{"compound": "Si2BP", "space_group": "I-42d", "system": "holes", "method": "r²SCAN with spin–orbit coupling", "remark": "The undoped crystal's own electrons and holes change the coefficient by 10 μV/K or more up to 10¹⁸ per cm³ at 600 K and up to 10¹⁹ at 900 K, and the second set's often at heavier doping and lower temperature too. Those values hang on the gap, and on giving electrons and holes the same relaxation time. r2SCAN usually makes a gap too narrow. HSE06 gives these bands a gap of 0.93 eV", "600 K Seebeck coefficient when doped to 1e+18 carriers per cubic centimeter [μV K⁻¹]": 495, "600 K Seebeck coefficient when doped to 1e+19 carriers per cubic centimeter [μV K⁻¹]": 404, "600 K Seebeck coefficient when doped to 1e+20 carriers per cubic centimeter [μV K⁻¹]": 222, "600 K Seebeck coefficient when doped to 1e+21 carriers per cubic centimeter [μV K⁻¹]": 84}
{"compound": "alpha-zirconium", "method": "r²SCAN", "peak center of the strongest Raman line [cm⁻¹]": 90}
{"compound": "MnAlF5", "space_group": "C2/c", "method": "r²SCAN+U", "Mn-projected ⟨ωph⟩ [cm⁻¹]": 193, "Al-projected ⟨ωph⟩ [cm⁻¹]": 467, "F-projected ⟨ωph⟩ [cm⁻¹]": 315}
{"compound": "Cs2FeO4", "space_group": "Pnma", "method": "r²SCAN+U", "avg. on-site spring constant k of Cs [N/m]": 35, "avg. on-site spring constant k of Fe [N/m]": 792, "avg. on-site spring constant k of O [N/m]": 220}
{"compound": "Ti3Nb2C4", "space_group": "C2/m", "method": "r²SCAN", "percent a-axis strain at 1% volumetric strain": 0.36, "relative change in lattice constant b (%) for a volume expansion of 1%": 0.34, "% change in c per 1% change in cell volume": 0.38}
{"compound": "tantalum arsenide Ta5As4", "space_group": "I4/m, tetragonal", "method": "r²SCAN", "resistivity ρa at T = 300 K [μΩ·cm]": 70, "c-axis resistivity at 300 K [μΩ·cm]": 29}
{"compound": "gold fluoride AuF4", "space_group": "Fdd2, orthorhombic", "method": "r²SCAN and HSE06", "wavenumber ν̃ of the most intense IR line [cm⁻¹]": 472, "integrated molar absorption coefficient of the strongest IR band [km/mol]": 179, "total integrated IR intensity [km/mol]": 881, "maximum polar-mode LO frequency ωLO [cm⁻¹]": 657}
{"compound": "Y4Fe3B6", "space_group": "C2/m", "method": "r²SCAN", "percent a-axis strain at 1% volumetric strain": 0.23, "relative change in lattice constant b (%) for a volume expansion of 1%": 0.28, "% change in c per 1% change in cell volume": 0.53}
{"compound": "CuGa2AsS2", "space_group": "I-4m2", "method": "r²SCAN with spin–orbit coupling", "remark": "The undoped crystal's own electrons and holes change the coefficient by 10 μV/K or more up to 10¹⁹ per cm³ at 600 K and up to 10¹⁹ at 900 K, and the second set's often at heavier doping and lower temperature too. Those values, of which some even have their sign reversed, hang on the gap, and on giving electrons and holes the same relaxation time. r2SCAN usually makes a gap too narrow. HSE06 gives these bands a gap of 1.14 eV", "intrinsic conductivity normalised by the relaxation time τ at 300 K [×10¹⁸ per Ω m s]": 0.00080, "intrinsic conductivity normalised by the relaxation time τ at 600 K [×10¹⁸ per Ω m s]": 0.10, "intrinsic conductivity normalised by the relaxation time τ at 900 K [×10¹⁸ per Ω m s]": 0.64}
{"compound": "Al3BrGe3Li4O12", "space_group": "P-43n, cubic", "system": "at 300 K", "method": "r²SCAN", "median free path ℓ of the phonons that carry heat [nm]": 110, "median speed of heat-carrying phonons [km/s]": 2.9, "median τ of heat-carrying phonons [ps]": 34}
{"compound": "MgP4O11", "space_group": "P21/c", "system": "holes", "method": "HSE06 with spin–orbit coupling", "remark": "The holes are so heavy that they may hop rather than move in bands, which the calculation assumes", "600 K Seebeck coefficient when doped to 1e+18 carriers per cubic centimeter [μV K⁻¹]": 776, "600 K Seebeck coefficient when doped to 1e+19 carriers per cubic centimeter [μV K⁻¹]": 577, "600 K Seebeck coefficient when doped to 1e+20 carriers per cubic centimeter [μV K⁻¹]": 378, "600 K Seebeck coefficient when doped to 1e+21 carriers per cubic centimeter [μV K⁻¹]": 174}
{"compound": "BiSb3Te6", "space_group": "R-3m, rhombohedral", "system": "Te(3d5/2) photoemission peak", "method": "HSE", "binding energy with respect to the top of the valence band [eV]": 569.36}
{"compound": "C8H12CoN2O4S", "space_group": "Pmc21", "method": "r²SCAN+rVV10 and PBEsol+U", "electronic contribution to the dielectric constant": 2.92, "refractive index n": 1.71, "optical birefringence": 0.110, "reflectance R (hν < Eg)": 0.069, "electronic polarizability αe [Å³ per formula unit]": 23.1}
{"compound": "CsSnSe3", "space_group": "P-1", "method": "r²SCAN+rVV10", "cv at 298 K [J g⁻¹ K⁻¹]": 0.247}
{"compound": "Sr3MgSiN4", "space_group": "Pnna", "method": "r²SCAN", "maximum polar-mode LO frequency ωLO [cm⁻¹]": 790}
{"compound": "Ag2Se3Si", "space_group": "P21/c, monoclinic", "method": "r²SCAN with spin–orbit coupling", "remark": "The undoped crystal's own electrons and holes change the coefficient by 10 μV/K or more up to 10¹⁸ per cm³ at 900 K, and the second set's often at heavier doping and lower temperature too. Those values hang on the gap, and on giving electrons and holes the same relaxation time. r2SCAN usually makes a gap too narrow. HSE06 gives these bands a gap of 1.68 eV", "Seebeck coefficient S of the undoped material at 900 K [μV K⁻¹]": -552}